DFT results

r2SCAN+D3(BJ) gives rhombohedral CaCu₂Al (101̄0) [R3̄m, no. 166] (12.1 Å thin film) an average DOS within approximately ±0.2 eV of the Fermi level of 0.453 states/eV per atom. HSE06 hybrid DFT predicts that a thin (001)-oriented layer of PtPd₃Ag₂ (~8 Å thick, indexed on the ordered crystal's axes, outermost Ag replaced by Cd) has an average DOS within approximately ±0.2 eV of the Fermi level of 0.532 states/eV per atom. DFT-LDA gives monoclinic ZrTiTe₃ (0 1 0) [P2₁/m, no. 11] (3.8 Å thin film) an average DOS within approximately ±0.2 eV of the Fermi level of 0.966 states/eV per atom. DFT-LDA gives tetragonal Ti₄FeZn (1 1 0) [P4/mmm, no. 123] (6.2 Å thin film) an average DOS within approximately ±0.2 eV of the Fermi level of 1.369 states/eV per atom, a DOS spin polarization near EF of 8.13 % and a maximum spin magnetic moment on a single atom of 0.219 μB. r2SCAN meta-GGA predicts that tetragonal LaRhGe [I4₁md, no. 109] has an average DOS within approximately ±0.2 eV of the Fermi level of 0.535 states/eV per atom. TASK predicts that the (001) surface of K3WS4 [I-43m] (19.0 Å film) (remark: doubtful) has an average DOS within approximately ±0.2 eV of the Fermi level of 0.981 states/eV per atom. r2SCAN+SOC predicts that tetragonal Mg₄ScRh₅ (1 1 0) [P4/mmm, no. 123] (6.6 Å thin film) has an average DOS within approximately ±0.2 eV of the Fermi level of 0.764 states/eV per atom. r2SCAN meta-GGA gives rhombohedral TaVMoC₂ (112̄0) [R3m, no. 160] (4.5 Å thin film) an average DOS within approximately ±0.2 eV of the Fermi level of 0.573 states/eV per atom.